When interstitial Ge in amorphous Ni50Ta50 (largest interstitial voids as initial sites, relaxed, arithmetic mean over sites) is calculated with PBEsol on r²SCAN geometries (remark: the same calculation in r2SCAN missed its lab check; a learned potential made the glass; single hops understate the barrier to diffusion), the lowest barrier for a single hop is 1.21 eV.
When a complex of a Be atom occupying a Si lattice site and a vanadium atom occupying a Si lattice site in 4H-silicon carbide (lowest-energy structure taken separately for each charge) is calculated with r2SCAN meta-GGA (remark: not checked against measurements), the relaxation volume in charge state -1 with the Fermi level at the valence band maximum is 1.0 Å^3, the charge-state -1 relaxation volume, Fermi level pinned to the conduction band edge is 0.6 Å^3, the sensitivity of the defect formation energy to biaxial tensile strain in the (001) plane, charge state -1, electron chemical potential at the VBM is -41 meV/%, the lowest slope of formation energy vs. tensile strain among defect orientations, uniaxial stress along [100], charge -1, Fermi level at the valence band maximum is -34 meV/% and the maximum strain derivative of the defect formation energy over orientations, uniaxial tension along [100], charge state -1, Fermi level at the VBM is -8 meV/%.
When P on Si's site next to interstitial H in HfSiO4 (I41/amd) (charge -1, spin 1/2, about C1 symmetry, nucleus: Si with 4 O at 1.63 to 1.64 Å, 3.32 Å from the atom with the most spin) is calculated with HSE06 hybrid DFT (remark: this charge is never the stable one; the isotropic part lacks core polarization), the ²⁹Si Fermi contact term is 2.33 MHz and the ²⁹Si dipolar hyperfine coupling T (A∥ = a_iso + 2T) is -1.14 MHz.
We ran LAK on r²SCAN geometries on an In atom (neighbours O at 2.09, 2.14, 2.14, 2.18, 2.19 and 2.47 Å; nearest metal In at 3.24 Å; 4.74 Å from the defect) at an O vacancy with one H 3.4 Å away (charge 0; as H on metal; the missing O was bonded to 2 In and 1 Ga; the metals nearest to the vacant site are In at 2.0 Å, In at 2.1 Å, In at 3.4 Å, In at 3.5 Å and In at 3.7 Å) in amorphous indium gallium oxide with an atomic In:Ga ratio of 3:1 (remark: a learned potential made the glass; this form is never the stable one in HSE06) and found that its integrated s spin density within the atom's PAW sphere is 0.002 electrons, its np↑ − np↓ within the atomic PAW sphere is 0.001 electrons and its d-projected spin population within the atomic PAW sphere is 0.001 electrons.
We ran PBEsol (partly with r²SCAN force constants) + T-matrix and Boltzmann transport on interstitial Ar in C (Fd-3m) (neutral, 1e20 defects/cm³) (remark: the same calculation in r2SCAN missed its lab check; from a small supercell, whose images affect the defect strongly) and found that its average rate of phonon scattering by defects at 4 THz from bond-stiffness changes alone is 0.12 ns⁻¹, its average rate of phonon scattering by defects at 6 THz from bond-stiffness changes alone is 0.71 ns⁻¹, its average rate of phonon scattering by defects at 8 THz from bond-stiffness changes alone is 10 ns⁻¹, its average rate of phonon scattering by defects at 12 THz from bond-stiffness changes alone is 25 ns⁻¹, its average rate of phonon scattering by defects at 16 THz from bond-stiffness changes alone is 98 ns⁻¹ and its average rate of phonon scattering by defects at 24 THz from bond-stiffness changes alone is 150 ns⁻¹.
When the reaction CC(O)CCHO* + O* → CC(O)CCO* + OH* on the Ir(100) surface is calculated with r²SCAN+rVV10//rev-vdW-DF2 (remark: not checked against measurements), the energy of reaction with all species adsorbed separately is 0.21 eV.
When an O atom (neighbours Ga at 1.85 Å (which has 5 O), Ga at 1.86 Å (3 O), Ga at 1.88 Å (5 O); 2.91 Å from the defect) at interstitial H (charge -1; as H on metal; nearest metals Ga at 1.5 Å, Ga at 2.2 Å, Ga at 2.6 Å, Ga at 3.2 Å and Ga at 3.3 Å) in amorphous indium gallium oxide with an atomic In:Ga ratio of 1:5 is calculated with r²SCAN ΔSCF (remark: not checked against measurements; a learned potential made the glass; usually not the lowest form at this charge; without the cell's charged background, about 0.2 eV higher per unit of positive charge), the O 1s binding energy relative to the average for oxygen in the defect-free film is 0.08 eV.
We ran HSE06 hybrid DFT on an O vacancy with added N near the interface of amorphous Al2O3 on amorphous InGaZnO4 (1.6 Å into the amorphous InGaZnO4 from interface 2) (remark: one site in one model; the glass itself may hold the carrier; includes a wider rearrangement of the stack; an unsure charge correction; this method missed its lab check) and found that its thermodynamic charge-state transition energy (+5/+4) measured from the valence band top of amorphous InGaZnO4 is 1.90 eV and its thermodynamic charge-state transition energy (+4/-1) measured from the valence band top of amorphous InGaZnO4 is 2.14 eV.